Calculated properties

Compound & Symmetry & Case & Method & Remark & Result \\
\hline
Cu$_{2}$MgSnTe$_{4}$ & P$\bar{4}$2m & 300 K & r2SCAN+rVV10 & - & phonon frequency below which 50% of the heat is carried 33 cm^-1; phonon frequency below which 90% of the heat is carried 66 cm^-1 \\
Rb2PdF4 & P4/mmm & - & r²SCAN & - & mean on-site force constant Φ$_{ii}$ of Rb 40 N/m; mean on-site force constant Φ$_{ii}$ of Pd 402 N/m; mean on-site force constant Φ$_{ii}$ of F 108 N/m \\
BaCaMn$_{2}$O$_{5}$ & P4/mmm & - & r2SCAN+U & - & 1D u$_{rms}$(Ba) at 0 K 0.034 Å; 1D u$_{rms}$(Ca) at 0 K 0.045 Å; 1D u$_{rms}$(Mn) at 0 K 0.036 Å; 1D u$_{rms}$(O) at 0 K 0.057 Å \\
ZrBr$_{3}$ (zirconium tribromide) & P6$_{3}$/mcm & - & r2SCAN+rVV10 & has imaginary modes; may be too low, without LO-TO splitting & maximum phonon frequency 263 cm^-1 \\